{"compound": "SiMe2Cl2 adsorbed on bare NiAl(110)", "system": "molecular adsorption, coverage 1.08 nm⁻²", "method": "r2SCAN+rVV10", "remark": "at best metastable, as a reacted form is lower in r2SCAN+rVV10", "shortest non-bonded adsorbate Cl to surface Al distance [Å]": 3.26, "largest Si-Cl bond length change upon adsorption [Å]": 0.024}